Calculated properties

MgV2Rh3 in P4/mmm was studied in BLYP+SOC, where its D(E) averaged from about 0.2 eV below to about 0.2 eV above EF equals 1.177 states/eV per atom.
the Zr-In-Zn compound Zr6InZn in Pm-3, No. 200 was studied in r²SCAN, where its D(E) averaged from about 0.2 eV below to about 0.2 eV above EF equals 0.599 states/eV per atom.
Within LDA, WZrTa2Ge2 (tungsten zirconium tantalum germanide) in I4mm, No. 107 is found to have a D(E) averaged from about 0.2 eV below to about 0.2 eV above EF of 0.581 states/eV per atom.
the Au-Sn compound AuSn in Fddd, No. 70 was studied in r²SCAN, where its D(E) averaged from about 0.2 eV below to about 0.2 eV above EF equals 0.470 states/eV per atom and its relative energy E_rel (reference: P63/mmc structure) equals 36.87 meV/atom.
Within vdW-DF-cx, the Mg-La-Ag compound MgLaAg2 in Fm-3m, No. 225 is found to have a D(E) averaged from about 0.2 eV below to about 0.2 eV above EF of 0.883 states/eV per atom and an average Fermi velocity of 4.137 10⁵ m/s.
ordered Ta1.5Nb0.5N in P3m1, No. 156 was studied in optPBE-vdW, where its D(E) averaged from about 0.2 eV below to about 0.2 eV above EF equals 0.442 states/eV per atom.
the V-Ti-Rh compound VTiRh6 in P4/mmm, No. 123 was studied in SCAN+rVV10, where its D(E) averaged from about 0.2 eV below to about 0.2 eV above EF equals 0.603 states/eV per atom.
Within r2SCAN+SOC, LaAgAl6 in P4/mmm (on the lattice of SrAgAl6) is found to have a D(E) averaged from about 0.2 eV below to about 0.2 eV above EF of 0.284 states/eV per atom.
Within GGA-PBEsol, Tl2Ga2AlAs5 (thallium gallium aluminum arsenide) in R3m, No. 160 (keeping the Tl2Ga2AlSb5 lattice) is found to have a D(E) averaged from about 0.2 eV below to about 0.2 eV above EF of 0.092 states/eV per atom.
Within r²SCAN, the Ba-Y-Pt compound BaYPt2 in Amm2, No. 38 is found to have a D(E) averaged from about 0.2 eV below to about 0.2 eV above EF of 0.455 states/eV per atom, an average Fermi velocity of 4.921 10⁵ m/s, a Drude plasma energy ħω_p averaged over directions of 3.630 eV and a product of resistivity and electron mean free path, averaged over directions of 21.72 10⁻¹⁶ Ω m².
Within optB88-vdW, NbAu in P4/nmm is found to have a D(E) averaged from about 0.2 eV below to about 0.2 eV above EF of 0.850 states/eV per atom and an average Fermi velocity of 4.810 10⁵ m/s.
Within mBEEF, the Zr-Mo-Pt compound Zr2MoPt in Fm-3m, No. 225 is found to have a D(E) averaged from about 0.2 eV below to about 0.2 eV above EF of 0.381 states/eV per atom and an average Fermi velocity of 4.297 10⁵ m/s.
Within SOGGA11, YCuBC in P4/nmm is found to have a D(E) averaged from about 0.2 eV below to about 0.2 eV above EF of 0.269 states/eV per atom.
Within BEEF-vdW, SrAuIn2Ge (strontium gold indium germanide) in I4mm, No. 107 is found to have a D(E) averaged from about 0.2 eV below to about 0.2 eV above EF of 0.280 states/eV per atom.
Within r²SCAN, the Ba-Au-Al compound Ba2AuAl2 in R-3m, No. 166 (remark: doubtful) is found to have a D(E) averaged from about 0.2 eV below to about 0.2 eV above EF of 0.880 states/eV per atom.
TiHf3C2Si2 in P3m1, No. 156 was studied in HISS, where its D(E) averaged from about 0.2 eV below to about 0.2 eV above EF equals 0.255 states/eV per atom.